With PBEsol, we obtain for GaZn (P-6m2) (on the lattice of CdZn) a lowest optical phonon at the zone centre (negative if imaginary) of 36.50 cm⁻¹. Calculations on ordered In$_{0.25}$Al$_{0.75}$As (#160) (-1.6% biaxial strain in the (0001) plane) with SevenNet-l3i5 (machine-learned potential) yield an energy relative to the unstrained cell of 4.883 meV/atom and a mean in-plane stress, positive in tension of -1.969 GPa.